[r2SCAN meta-GGA] amorphous InGaZnO4 generated with a cooling rate of 270 K/ps, O atom (bonded to 1 Ga and 3 Zn; 3.25 Å from the defect) at interstitial H (charge +1; as a hydroxyl; nearest metals Zn at 2.2 Å, Ga at 2.4 Å, Zn at 2.6 Å, Zn at 2.7 Å and In at 2.7 Å) (remark: such values missed their lab check; a learned potential made the glass): ¹⁷O QCC (C_Q) = -3.15 MHz, asymmetry parameter of the nuclear quadrupole interaction = 0.27